DFT results

r²SCAN predicts that interstitial H at the Σ7 (321)[-111] symmetric tilt grain boundary in CsCl-type RuAl (1.0 solute atoms per nm²) (remark: not checked against measurements) has a segregation energy from the same sort of site in bulk RuAl (negative if bound) (most stable site) of -0.45 eV.